1. polar o-phase (Pca21) Hf₀.₅Zr₀.₅O₂ (001) film with 2 layers of metal ions and vacuum on both sides, c as the polar axis, Hf and Zr alternating plane by plane, 26 Å² slab cell with 1 × (F replacing O on its negative face plus F⁻ added on its positive face): one-shot HSE06 on r2SCAN+rVV10 orbitals and geometries (remark: not checked against measurements; it may have no barrier to the lower form; only metastable) surface energy (mean of both faces, relative to the crystal and free HF and H2O at 0 K) 0.9 J/m², energy relative to the bulk monoclinic (P21/c) phase and free HF and H2O at 0 K 772.1 meV per cation
2. wet-etch step in which H₃PO₄ and H₃O⁺ in water jointly break the Si-O bond of the SiO₂ cluster model Si(OSiH₃)(OH)₂-OSiH₃, extra explicit H2O: 3, etchant: 1 mol/L, preassociated, mechanism: associative: r2SCAN-D4/SMD//B3LYP-D4 (remark: this method missed its lab check) Gibbs energy of the reactant complex relative to the separated reactants (25 °C) 14.3 kJ/mol, Gibbs energy of the first transition state relative to the separated reactants (Si-O forms, 25 °C) 60.0 kJ/mol, Gibbs energy of the first intermediate relative to the separated reactants (adduct, 25 °C) 48.5 kJ/mol, Gibbs energy of the second transition state relative to the separated reactants (H transfer, 25 °C) 56.3 kJ/mol, Gibbs energy of the second intermediate relative to the separated reactants (adduct, 25 °C) 60.8 kJ/mol, Gibbs energy of the product complex relative to the separated reactants (25 °C) 30.4 kJ/mol
3. indium gallium zinc oxide (ZnInGaO₄) [R3m, no. 160], Ga-site Li, ordered cell, q = -2, no phonon-electron scattering, n_def = 1e20 cm⁻³, isotropic average: r2SCAN + T-matrix and Boltzmann transport (remark: this method missed its lab check on dopants that give free carriers; the defect's scattering is probably a little low; the real, disordered material conducts heat much less well) lattice thermal conductivity at 300 K (with only the defect's force-constant change) 20.2 W/(m K)
4. Ga–P bond cleavage in Ga(OH)₂(H₂O)-PH₂ (a cluster model of GaP) by OH⁻ in aqueous solution, with 2 extra water molecules treated explicitly, 1 mol L⁻¹ etchant, via hydrolysis: ωB97M-V/SMD//B3LYP-D4 (remark: this method missed its lab check; the change with temperature is unreliable; the metal has fewer neighbors than in many solids, so may react far more easily than its film; the metal may hold too few waters; ωB97M-V's barriers on metals are below measured ones) Gibbs energy barrier at 80 °C (largest rise from the reactants or any minimum reached first) 94.6 kJ/mol, log10 of the Eyring rate per bond in s⁻¹ (80 °C, 1 mol/L of etchant) -1.1